Computed values

Q: What does DFT-r2SCAN give for Ca2Pt2Si (C2/c)?
A: The nearest-neighbour Pt–Si distance is 2.44 Å and the nearest-neighbour Ca–Pt distance is 3.02 Å.

Q: What does DFT-r2SCAN give for V3W4Mo (P4/mmm)?
A: The nearest-neighbour V–W distance is 2.66 Å and the nearest-neighbour W–Mo distance is 2.70 Å.

Q: What does r2SCAN+U give for Ba4FeTi2O10 (Cmce)?
A: The nearest-neighbour Ti–O distance is 1.80 Å, the nearest-neighbour Fe–O distance is 1.87 Å and the nearest-neighbour Ba–O distance is 2.66 Å.

Task: estimate the DFT-r2SCAN result for SrScCu10 (Pmmm).
Answer: smallest copper–copper separation d_min 2.42 Å, nearest-neighbour Sc–Cu distance 2.75 Å and nearest-neighbour Sr–Cu distance 2.98 Å

Q: What does DFT-r2SCAN give for Zr3Cu2Zn3 (P-62m)?
A: The nearest-neighbour Cu–Zn distance is 2.60 Å and the nearest-neighbour Zr–Cu distance is 2.72 Å.

Task: estimate the r2SCAN+rVV10 result for C10H13N5OS (C2).
Answer: nearest-neighbour H–N distance 1.01 Å, nearest-neighbour C–H distance 1.08 Å, nearest-neighbour C–N distance 1.30 Å, nearest-neighbour C–O distance 1.36 Å and nearest-neighbour C–S distance 1.68 Å

Task: estimate the DFT-r2SCAN result for Nb5Si2Sb (I4/mcm).
Answer: smallest silicon–silicon separation d_min 2.48 Å, nearest-neighbour Nb–Si distance 2.62 Å and nearest-neighbour Nb–Sb distance 2.84 Å

Q: What does DFT-r2SCAN give for La2MgSn (Fm-3m)?
A: The nearest-neighbour La–Mg distance is 3.41 Å and the nearest-neighbour La–Sn distance is 3.41 Å.

Task: estimate the DFT-r2SCAN result for SrNbTeO6 (P-31c).
Answer: nearest-neighbour Nb–O distance 2.01 Å, nearest-neighbour Te–O distance 2.02 Å and nearest-neighbour Sr–O distance 2.58 Å

Q: What does DFT-r2SCAN give for LiCu2AsS4 (I-42m)?
A: The nearest-neighbour As–S distance is 2.22 Å, the nearest-neighbour Cu–S distance is 2.28 Å and the nearest-neighbour Li–S distance is 2.45 Å.

Q: What does DFT-r2SCAN give for LaRh4In6 (I-42m)?
A: The nearest-neighbour Rh–In distance is 2.63 Å and the nearest-neighbour La–Rh distance is 3.24 Å.

Q: What does DFT-r2SCAN give for Li6Zr6HCl18 (P1)?
A: The nearest-neighbour Zr–H distance is 2.15 Å, the nearest-neighbour Li–Cl distance is 2.42 Å and the nearest-neighbour Zr–Cl distance is 2.55 Å.

Task: estimate the DFT-r2SCAN result for Cu6IrO8Br (Fm-3m).
Answer: nearest-neighbour Cu–O distance 1.92 Å, nearest-neighbour Ir–O distance 2.12 Å and nearest-neighbour Cu–Br distance 3.21 Å

Task: estimate the r2SCAN+rVV10 result for Ba2MgSb2 (Cmc21).
Answer: nearest-neighbour Mg–Sb distance 2.89 Å and nearest-neighbour Ba–Sb distance 3.39 Å

Task: estimate the DFT-r2SCAN result for Mg2NiZn (Imm2).
Answer: nearest-neighbour Ni–Zn distance 2.41 Å and nearest-neighbour Mg–Ni distance 2.66 Å

Task: estimate the DFT-r2SCAN result for Ag4Au3Ga2 (C2/m).
Answer: nearest-neighbour Au–Ga distance 2.73 Å, smallest silver–silver separation d_min 2.77 Å and nearest-neighbour Ag–Ga distance 2.77 Å